Computed values

At the DFT-HSE06 level, gallium on the aluminum site near the Al2O3/Al0.25Ga0.75N(0001) interface (1.7 Å into the amorphous Al2O3 from interface 1, the Ga face, (0001), of Al0.25Ga0.75N against Al2O3, at a site bonded to 5 O) (remark: one site in one model; one charge is only metastable; the glass itself may hold the carrier; this method missed its lab check; includes rebonding) shows an offset ΔQ of the potential energy minima in the configuration coordinate diagram, 0/-2 of 7.2 amu^½ Å.

According to DFT-r2SCAN, a strontium atom occupying a gallium lattice site (Sr_Ga) in beta-Ga2O3 in C2/m (on the Ga site with 6 O neighbours at a mean 2.00 Å, net spin 2 μB at charge +1 and 1 μB at charge 0, in a metastable form at charge 0) (remark: the same atoms are lower as another defect; one charge would lose its carrier to a band) has a generalized coordinate change ΔQ, charge states +1/0 of 2.11 amu^½ Å and a largest atom displacement on changing charge state, +1/0 of 0.17 Å.

According to DFT-r2SCAN, an antimony atom occupying a hafnium lattice site (Sb_Hf) in HfO4Zr in Pc (net spin 1 μB at charge -4 and 0 μB at charge -5) (remark: one charge is never the lowest (negative U); the same atoms are lower as another defect; an unsure charge correction) has a generalized coordinate change ΔQ, charge states -4/-5 of 5.08 amu^½ Å and a largest atom displacement on changing charge state, -4/-5 of 0.50 Å.

According to DFT-HSE06, boron on the nitrogen site (B_N) in c-BN (net spin 0 μB at charge +2 and 1 μB at charge +1) (remark: the spin is unsure) has a generalized coordinate change ΔQ, charge states +2/+1 of 0.91 amu^½ Å and a largest atom displacement on changing charge state, +2/+1 of 0.21 Å.